## clean α-Al₂O₃(0001), C atom (in C2H5; bonded to 3 H and C) of reacted ZnEt2 (split into C2H5Zn (on O) and C2H5 (on Al)), areal coverage of 0.73 per square nanometer
PBEsol ΔSCF on r²SCAN+rVV10 geometries results
remark: its lab check passed, but had no case like this; other products may be lower
C 1s binding energy (referenced to the vacuum level of the adsorbate-free surface, calibrated to one measured line): 288.99 eV

## dehydrated a-SiO₂ (strained, exposed Si sites, 1.4 free OH nm⁻²), C atom (in C4H8O; bonded to 2 H and 2 C; one of 2 alike) of reacted butanal (inserted into a surface Si-O bond), areal coverage of 0.69 per square nanometer
r²SCAN ΔSCF on r²SCAN+rVV10 geometries results
remark: its lab check passed, but had no case like this; one small patch, and a learned potential made the glass; the surface is metastable, as it has a lower form; other products may be lower
C 1s binding energy (referenced to the vacuum level of the adsorbate-free surface, calibrated to one measured line): 290.30 eV

## hydroxylated bixbyite In₂O₃(111) surface with 3.4 bridging OH groups per nm², C atom (in C2H5S; bonded to 2 H, C and S) of reacted EtSH (split into C2H5S (on In) and H (on O)), areal coverage of 0.56 per square nanometer
PBEsol ΔSCF on r²SCAN+rVV10 geometries results
remark: its lab check passed, but had no case like this; other products may be lower
C 1s binding energy (referenced to the vacuum level of the adsorbate-free surface, calibrated to one measured line): 289.54 eV

## dimerized Si(100) (2×1) with a monolayer of H, one on each dimer atom, C atom (in C9H17HfN2; bonded to 3 H and N; one of 4 alike) of the adsorbed product of the step Si-H* + HfCp(NMe2)3 → Si-Hf(C5H5)(NMe2)2* + HNMe2, areal coverage of 0.85 per square nanometer
PBEsol ΔSCF on r²SCAN+rVV10 geometries results
remark: its lab check passed, but had no case like this; the product may have lower forms
C 1s binding energy (referenced to the vacuum level of the adsorbate-free surface, calibrated to one measured line): 290.69 eV

## clean (110)-oriented RuAl surface, C atom (in C4H12N2Si; bonded to 3 H and N; one of 4 alike) of reacted SiH2(NMe2)2 (split into C4H12N2Si (on Al and Ru) and 2 × H (on Ru)), areal coverage of 1.00 per square nanometer
RPBE ΔSCF on r²SCAN+rVV10 geometries results
remark: its lab check passed, but had no case like this; other products may be lower; the hole is probably overscreened in this small cell; a charge-transfer final state, so the main line may lie higher
carbon 1s electron binding energy below the Fermi level after calibration against a single experimental peak: 285.81 eV

## amorphous Si₃N₄ surface with 4.3 NH₂ and 4.3 NH groups per nm², C atom (bonded to 3 H and C; one of 3 alike) of intact adsorbed GaEt3, areal coverage of 0.86 per square nanometer
PBEsol ΔSCF on r²SCAN+rVV10 geometries results
remark: its lab check passed, but had no case like this; one small patch, and a learned potential made the glass; the surface is metastable, as it has a lower form
C 1s binding energy (referenced to the vacuum level of the adsorbate-free surface, calibrated to one measured line): 288.66 eV

## hydroxylated monoclinic HfO₂ (1̄11) facet with 2.3 terminal OH and 2.3 μ-OH groups per nm², C atom (in C8H8O2Ru; bonded to H, 2 C and Ru; one of 4 alike) of the adsorbed product of the step Ru(chd)(CO)3 → Ru(chd)(CO)2* + CO (chd = 1,3-cyclohexadiene), areal coverage of 0.76 per square nanometer
HSE06 ΔSCF on r²SCAN+rVV10 geometries results
remark: its lab check passed, but had no case like this; the product may have lower forms
C 1s binding energy (referenced to the vacuum level of the adsorbate-free surface, calibrated to one measured line): 289.33 eV

## Mo(110), with half a layer of O in threefold hollows (2×1), C atom (bonded to 3 H and N; one of 3 alike) of intact adsorbed NMe3, coverage 0.89 per nm²
PBEsol ΔSCF on r²SCAN+rVV10 geometries results
remark: its lab check passed, but had no case like this
carbon 1s electron binding energy below the Fermi level after calibration against a single experimental peak: 285.43 eV

## bare C54-TiSi2(001), C atom (in C2H6Ga; bonded to 3 H and Ga, and to Ti of the surface; one of 2 alike) of reacted GaMe3 (split into C2H6Ga (on Si and Ti) and CH3 (on Si and Ti)), coverage 0.64 per nm²
r²SCAN ΔSCF on r²SCAN+rVV10 geometries results
remark: its lab check passed, but had no case like this; the thin slab distorts; the surface is metastable, as it has a lower form; other products may be lower
carbon 1s electron binding energy below the Fermi level after calibration against a single experimental peak: 284.46 eV

## bare W(110), C atom (in C6H15NSi; bonded to 2 H and C, and to 2 W of the surface) of reacted SiH3(NiPr2) (split into C6H16NSi (on W) and H (on W)), coverage 0.88 per nm²
RPBE ΔSCF on r²SCAN+rVV10 geometries results
remark: its lab check passed, but had no case like this; other products may be lower
carbon 1s electron binding energy below the Fermi level after calibration against a single experimental peak: 284.01 eV

## bare Ta(110), C atom (in CO; bonded to O, and to 3 Ta of the surface) of the adsorbed product of the step Ru(dmbd)(CO)3 → Ru(dmbd)(CO)2* + CO* (dmbd = 2,3-dimethylbutadiene), coverage 0.81 per nm²
PBEsol ΔSCF on r²SCAN+rVV10 geometries results
remark: its lab check passed, but had no case like this; the product may have lower forms
carbon 1s electron binding energy below the Fermi level after calibration against a single experimental peak: 284.45 eV

## Ir(111), with a quarter layer of O in fcc hollows (2×2), C atom (bonded to H and 2 C, and to Ir of the surface; C-C 1.42 to 1.47 Å, C-surface Ir 2.30 Å; one of 2 alike) of intact adsorbed benzene, coverage 0.98 per nm²
r²SCAN ΔSCF on r²SCAN+rVV10 geometries results
remark: its lab check passed, but had no case like this; a bond of the surface opens
carbon 1s electron binding energy below the Fermi level after calibration against a single experimental peak: 284.28 eV

## clean CoSi₂(111) surface with Si–Co–Si trilayer termination, C atom (in CH3; bonded to 3 H, and to Si of the surface) of reacted AlMe2Cl (split into CH3AlCl (on Co and Si) and CH3 (on Si)), areal coverage of 0.91 per square nanometer
r²SCAN ΔSCF on r²SCAN+rVV10 geometries results
remark: its lab check passed, but had no case like this; other products may be lower
carbon 1s electron binding energy below the Fermi level after calibration against a single experimental peak: 283.21 eV

## gaseous 1-dimethylamino-2-methyl-2-propanol (Hdmamp), C atom (bonded to O and 3 C), isolated-molecule calculation
PBEsol ΔSCF on r²SCAN+rVV10 geometries results
vacuum-referenced C 1s core-level binding energy calibrated against one experimental peak: 291.89 eV
C 1s core-level shift with respect to C bound to 4 H atoms in gaseous CH₄: 1.05 eV

## adsorbate-free Cu (111) facet, C atom (bonded to 3 H and S) of intact adsorbed MeSH, areal coverage of 1.14 per square nanometer
RPBE ΔSCF on r²SCAN+rVV10 geometries results
remark: its lab check passed, but had no case like this
carbon 1s electron binding energy below the Fermi level after calibration against a single experimental peak: 285.33 eV

## bare Co(0001), C atom (in C10H9Ru; bonded to 2 C and Ru, and to 3 Co of the surface) of reacted RuCp2 (split into C10H9Ru (on Co) and H (on Co)), coverage 1.19 per nm²
RPBE ΔSCF on r²SCAN+rVV10 geometries results
remark: its lab check passed, but had no case like this; other products may be lower
carbon 1s electron binding energy below the Fermi level after calibration against a single experimental peak: 284.33 eV

## amorphous InGaZnO4 with 6.9 OH per nm², C atom (in C2H6GaO; bonded to 2 H, C and Ga) of the adsorbed product of the step O-GaEt2* + H2O → O-GaEt(OH)* + C2H6 (earlier: GaEt3 binds at O-H and loses Et as C2H6), coverage 0.86 per nm²
PBEsol ΔSCF on r²SCAN+rVV10 geometries results
remark: its lab check passed, but had no case like this; one small patch, and a learned potential made the glass; the surface is metastable, as it has a lower form; the product may have lower forms
C 1s binding energy (referenced to the vacuum level of the adsorbate-free surface, calibrated to one measured line): 289.51 eV

## gaseous 1,3-cyclohexadiene (chd), C atom (bonded to 2 H and 2 C; one of 2 alike), isolated-molecule calculation
r²SCAN ΔSCF on r²SCAN+rVV10 geometries results
vacuum-referenced C 1s core-level binding energy calibrated against one experimental peak: 290.69 eV
C 1s core-level shift with respect to C bound to 4 H atoms in gaseous CH₄: -0.15 eV
initial-state term of ΔE_B(C 1s) relative to C attached to 4 H in CH₄ gas: 0.66 eV
final-state contribution to the C 1s core-level shift relative to C bonded to 4 H in gas-phase CH₄: -0.81 eV

## H/Ru(0001) (1 ML, fcc hollow), C atom (in CHF3, which has no bond to the surface; bonded to H and 3 F) of reacted CF3 (turned into CHF3 (with H from the slab, with no bond to the surface)), areal coverage of 0.99 per square nanometer
r²SCAN ΔSCF on r²SCAN+rVV10 geometries results
remark: its lab check passed, but had no case like this; other products may be lower
carbon 1s electron binding energy below the Fermi level after calibration against a single experimental peak: 292.00 eV

## gaseous 1-ethylcyclopentadiene (EtCpH), C atom (bonded to H and 2 C; C-C 1.35 to 1.46 Å; the higher in binding energy of 2 such), isolated molecule
PBEsol ΔSCF on r²SCAN+rVV10 geometries results
vacuum-referenced C 1s core-level binding energy calibrated against one experimental peak: 290.16 eV
C 1s core-level shift with respect to C bound to 4 H atoms in gaseous CH₄: -0.68 eV